Simulation summary

| Compound | Space group | System | Theory | Result |
|---|---|---|---|---|
| NbMoCN | P3m1 | - | SevenNet-0 (machine-learned potential) | incompressibility 326 GPa |
| Ca$_{2}$ZnN$_{2}$ (110) | I4/mmm | t$_{film}$ = 10.0 Å | DFT-LDA | conduction band minimum below the vacuum level 2.9 eV |
| antifluorite Li2S | Fm-3m | (111) surface, 6.6 Å film | DFT (PBE) | conduction band minimum below the vacuum level 1.2 eV |
| Mg14AgSb | P-6m2 | neutral Mg vacancy (next to 2 Ag and 10 Mg), 32-atom cell | DFT (PBEsol) | average DOS within approximately ±0.4 eV of the Fermi level 0.407 states/eV per atom |